Simulation summary

## Cd4SSeTe2 (space group R3m, no. 160), (0001)-plane biaxial strain: -1%
DFT-PBEsol results
lowest ω_opt(Γ) (< 0 if imaginary): 22.86 cm-1

## AlB2P2As (space group Imm2), at 7.5 GPa
DFT-r2SCAN results
lowest ω_opt(Γ) (< 0 if imaginary): 115.8 cm-1

## Sr2IrRuFe2Sn4 (space group C222, no. 21), constrained to the Sr2IrRuFe2Ge4 lattice
DFT-r2SCAN results
remark: doubtful
lowest ω_opt(Γ) (< 0 if imaginary): -60.16 cm-1

## cadmium selenide (space group R3m, no. 160), uniaxial [1-100] strain of -3%
DFT-r2SCAN results
lowest ω_opt(Γ) (< 0 if imaginary): 23.12 cm-1

## Ba2CoSn (space group R3m, no. 160)
DFT-r2SCAN results
lowest ω_opt(Γ) (< 0 if imaginary): 56.46 cm-1

## AuAgCl6 (space group R-3, no. 148), (0001)-plane biaxial strain: -1%
DFT-r2SCAN results
lowest ω_opt(Γ) (< 0 if imaginary): 72.71 cm-1

## Ga3AlSb4 (space group Amm2), +2.4% uniaxial strain along [001], other dimensions held
SOGGA results
lowest ω_opt(Γ) (< 0 if imaginary): 41.75 cm-1

## Y2PtN2 (space group I4/mmm, no. 139)
MACE-MPA-0 (machine-learned potential) results
lowest ω_opt(Γ) (< 0 if imaginary): 91.18 cm-1

## Pb3Bi2Te6 (space group R-3m, no. 166)
DFT (LDA) results
lowest ω_opt(Γ) (< 0 if imaginary): 23.79 cm-1

## Mo2GaC MAX phase (space group P63/mmc, no. 194), uniaxial [1-100] strain of +2%
PET-OMat-S (machine-learned potential) results
lowest ω_opt(Γ) (< 0 if imaginary): 74.22 cm-1

## MgCdS2 (space group P4/mmm, no. 123)
DFT-HSE06 results
lowest ω_opt(Γ) (< 0 if imaginary): 82.72 cm-1

## LiZrSe2 (space group P-3m1), +0.75% uniaxial strain along [0001]
HSEsol results
lowest ω_opt(Γ) (< 0 if imaginary): 148.8 cm-1

## CdZn7Se2Te6 (space group Pmm2, no. 25), (010)-plane biaxial strain: +0.8%
DFT-PBEsol results
lowest ω_opt(Γ) (< 0 if imaginary): 31.15 cm-1

## mercury(II) cyanamide (space group P21/c, no. 14), (010)-plane biaxial strain: +3%
rVV10 results
lowest ω_opt(Γ) (< 0 if imaginary): 29.70 cm-1

## KF2 (space group R-3m, no. 166)
DFT-r2SCAN results
lowest ω_opt(Γ) (< 0 if imaginary): 61.67 cm-1
average ε∞: 2.460
static refractive index n(0) averaged over directions: 1.569

## MgZn5S3Se3 (space group P3m1, no. 156)
DFT-r2SCAN results
lowest ω_opt(Γ) (< 0 if imaginary): 32.90 cm-1

## NbFe4Au (space group F-43m, no. 216), constrained to the ZrFe4Au lattice
DFT-PBEsol results
lowest ω_opt(Γ) (< 0 if imaginary): 122.9 cm-1

## La6LuScO2 (space group Fm-3m, no. 225), (001)-plane biaxial strain: +0.5%
DFT-HSE06 results
lowest ω_opt(Γ) (< 0 if imaginary): 46.36 cm-1

## Zr3SiC (space group Pm-3m, no. 221)
DFT-PBEsol results
lowest ω_opt(Γ) (< 0 if imaginary): 67.30 cm-1

## MnP-type PdSi (space group Pnma), -3.6% uniaxial strain along [001]
PET-OMat-S (machine-learned potential) results
lowest ω_opt(Γ) (< 0 if imaginary): 77.57 cm-1

## Co2NiAl (space group P4/mmm, no. 123), uniaxial [110] strain of -2%
DFT-PBEsol results
lowest ω_opt(Γ) (< 0 if imaginary): 190.7 cm-1

## Zr2Ir (space group I4/mcm, no. 140), under +4.5% shear between [100] and [001]
DFT-r2SCAN results
lowest ω_opt(Γ) (< 0 if imaginary): 81.82 cm-1

## GeSi10C (space group P3m1, no. 156), +1.5% equibiaxial strain in (11-20), other strain components zero
MACE-MPA-0 (machine-learned potential) results
lowest ω_opt(Γ) (< 0 if imaginary): 58.66 cm-1

## NaRhSe2 (space group R-3m)
DFT-PBEsol results
lowest ω_opt(Γ) (< 0 if imaginary): 113.0 cm-1